Calculated properties

[MS2] Nb2W2S5Se3 (space group Pm): theoretical band gap = 0.0 eV
[HSE06@PBE] alpha-quartz silicon(IV) oxide (0001) surface, 5.5 Å film: theoretical band gap = 5.4 eV; vs measured: bulk SiO2 (quartz, P3121): band gap = 9.0 eV (approximate)
[HSE06@PBE] hexagonal ordered In0.5Ga0.5Se (space group P63mc, hexagonal), atomically thin sheet, 1 layer: theoretical band gap = 2.4 eV
[BLYP] orthorhombic ordered Ba0.5Ca0.5Si2 (space group C2221, orthorhombic): theoretical band gap = 0.0 eV
[HSE06@PBE] trigonal ordered Ga0.5Al0.5N (11-20) surface (space group P3m1, trigonal), 4.7 Å film: theoretical band gap = 2.8 eV
[PBE0@PBE] monoclinic ordered GeSe0.5Te0.5 (space group P21/m, monoclinic), atomically thin sheet, 1 layer: theoretical band gap = 1.5 eV
[B3LYP] SnGeO4 (space group Cmmm): theoretical band gap = 3.4 eV
[DFT-r2SCAN] SnGe (space group F-43m), (110) surface, 10.8 Å film, hydrogen-capped: theoretical band gap = 0.8 eV
[PBE0] orthorhombic Br2Cl3IPb2Rb2 (space group Pmm2, orthorhombic): theoretical band gap = 3.1 eV
[rev-vdW-DF2] cubic C3NZr4 (space group Pm-3m, cubic): theoretical band gap = 0.0 eV
[DFT-r2SCAN] orthorhombic InN5Sc3Y (010) surface (space group Imm2, orthorhombic), 9.2 Å film: theoretical band gap = 1.2 eV
[DFT-r2SCAN] rhombohedral GeSb2Se2Te2 (space group R3m, rhombohedral): theoretical band gap = 0.4 eV